{"compound": "HfTiGe2O8", "space_group": "I-4", "system": "-1.6% biaxial strain in the (001) plane", "method": "rSCAN", "volume [Å³ per atom]": 10}
{"compound": "monoclinic SeO4", "space_group": "No. 15", "method": "LDA", "remark": "not the ground state; doubtful: it relaxed to a cell whose proportions differ from the given one's by over 8%", "largest spin moment on one atom [μB]": 0.607}
{"compound": "LuTiTaO6", "space_group": "P-31c", "method": "PBEsol", "formation energy [eV per atom]": -3.2}
{"compound": "tetragonal B7NP6", "space_group": "No. 119", "method": "r2SCAN", "mean electron effective mass [electron masses]": 0.34}
{"compound": "monoclinic InAl2B2As5", "space_group": "No. 5", "system": "Cm chemical order, 53% hetero-pairs", "method": "r2SCAN", "volume [Å³ per atom]": 20}
{"compound": "cubic Rb2AgYF6", "space_group": "No. 225", "method": "PBEsol", "median energy of the optical transitions [eV]": 12.84}
{"compound": "monoclinic CBr4", "method": "LDA", "calculated band gap [eV]": 2.8}
{"compound": "alpha-TiPd", "system": "uniaxial strain ε = -0.5% along [001]", "method": "r²SCAN+SOC", "density of states within about 0.2 eV of the Fermi level [states/eV per atom]": 1.062, "mean Fermi velocity [10⁵ m/s]": 3.177}